As2 Ge1 S6 Tl2 (space group P-3, trigonal) by r²SCAN+rVV10 => calculated band gap 0.87 eV
Hf3ZrN (space group C2/m) by the RPA on formation and cohesion (on r²SCAN's orbitals) (remark: from hcp Zr) => formation energy by the RPA -0.766 eV per atom
Fe4 Ga1 Mn1 (space group P-3m1, trigonal), (10-14) slab by DFT (r2SCAN) => surface energy 2.29 J/m²
Hg3 S1 Se2 (space group Cc, monoclinic) by r²SCAN+rVV10 => formation energy -0.22 eV per atom
Au1 Bi1 Li3 (space group P2₁/m, monoclinic) by DFT (r2SCAN) => calculated band gap 0.00 eV
Cu2HgSiTe3Se (space group Cm) by hybrid DFT (HSE06) => calculated band gap 0.70 eV
CaMoB3 (space group P21/m) by DFT (r2SCAN) => bulk modulus 175 GPa
Mn1 O4 V1 (space group Imma, orthorhombic), start: r²SCAN by spin-polarised G0W0 from r²SCAN (with PBEsol+U's spin-orbit coupling added) => band gap by G0W0 from r2SCAN with spin-orbit coupling 2.04 eV, splitting of the conduction edge between the spins by G0W0 from r2SCAN with spin-orbit coupling 0.00 eV, margin from the conduction edge up to the lowest empty d level by G0W0 from r2SCAN with spin-orbit coupling 0.00 eV
O8 Ru3 Sr2 (space group C2/m, monoclinic), (111) slab by DFT (r2SCAN) => surface energy 0.92 J/m²
beta-silicon nitride by derived from diffusion Monte Carlo on cohesion (with LDA's fixed nodes) and from the RPA on formation and cohesion (on r²SCAN's orbitals) => shortfall of the RPA's cohesive energy 0.25 eV per atom
Fe21 O23 (space group P1, triclinic) by r²SCAN+U+rVV10 => net magnetic moment 0.00 μB per atom
Cs2KAsBr6 (space group Fm-3m) by DFT (r2SCAN) => formation energy -1.42 eV per atom
Bi1 Mg2 Rh3 (space group P-3m1, trigonal) by DFT (r2SCAN) (remark: the crystal is unstable) => energy to give off solid Mg 1.08 eV per Mg atom
MgIn2SnN4 (space group I-42m) by the RPA on formation and cohesion (on r²SCAN's orbitals) (remark: from fcc In and white Sn) => formation energy by the RPA -0.252 eV per atom
Ba3 O9 Sb2 Sr1 (space group P-1, triclinic), (110) slab by DFT (r2SCAN) => surface energy 1.02 J/m²
Ti4PdCu (space group P4/mmm) by DFT (r2SCAN) => volume 15.6 Å³ per atom
P3 Ti5 (space group P6₃/mcm, hexagonal) by PBEsol+DMFT at 600 K with a fixed double counting, paramagnetic => paramagnet's gap by DMFT 0.0 eV, mass enhancement by DMFT 1.23, electronic heat capacity coefficient γ by DMFT, per formula unit 24.7 mJ/(mol K²), largest instantaneous local moment along one axis by DMFT 1.64 μB, paramagnet's largest lasting local moment along one axis by DMFT 0.23 μB
tetragonal pentatantalum trisilicide by DFT (r2SCAN) => lowest plasma frequency of any direction 3.91 eV, highest plasma frequency of any direction 4.02 eV, plasma frequency along a 3.91 eV, plasma frequency along b 3.91 eV, plasma frequency along c 4.02 eV, root-mean-square Fermi velocity 5.35 10⁵ m/s
Lu4Zr3O12 (space group P-1) by hybrid DFT (HSE06) => calculated band gap 5.83 eV
chalcopyrite silver aluminum telluride by hybrid DFT (HSE06) => calculated band gap 2.12 eV [measured: band gap = 2.2 eV (chalcopyrite)]
In1 Na1 Se2 (space group R-3m, rhombohedral) by DFT (r2SCAN) => density 5.10 g/cm³, energy above competing phases -45 meV/atom, cohesive energy 3.14 eV/atom
BaAg2Cl6 (space group Immm) by r²SCAN+rVV10 => formation energy -1.37 eV per atom
aluminum monoxycarbide (Al₂CO) (space group R-3m, rhombohedral) by hybrid DFT (HSE06) => calculated least direct gap 1.76 eV
In2SnSe (space group I-42d), (001) surface by r²SCAN+rVV10 => surface energy 0.59 J/m²